{"compound": "Sc3NiCu2", "space_group": "Cmmm", "system": "at 8 GPa", "method": "DFT (PBEsol)", "volume per atom [Å³ per atom]": 15.0}
{"compound": "Mg3Hg3S4Se2", "space_group": "P3m1", "method": "DFT (r2SCAN)", "volume per atom [Å³ per atom]": 25.5}
{"compound": "Li6S2Se", "space_group": "I4/mmm", "method": "DFT (PBEsol)", "volume per atom [Å³ per atom]": 15.9}
{"compound": "AgZn2AlS3O", "space_group": "Cm", "method": "r²SCAN+D4", "volume per atom [Å³ per atom]": 17.8}
{"compound": "In4SeS3", "space_group": "Cm", "method": "SCAN+rVV10", "remark": "doubtful: the cell isn't fully relaxed", "volume per atom [Å³ per atom]": 27.2}
{"compound": "HfZr2", "space_group": "P6/mmm", "system": "-0.5% equibiaxial strain in (0001)", "method": "rev-vdW-DF2", "volume per atom [Å³ per atom]": 22.2}
{"compound": "Te2SeSO8", "space_group": "Cm", "method": "HISS", "volume per atom [Å³ per atom]": 15.4}
{"compound": "GeGaAsTe", "space_group": "P3m1", "method": "DFT-LDA", "remark": "doubtful: it relaxed to a cell whose proportions differ from the given one's by over 8%", "volume per atom [Å³ per atom]": 25.4}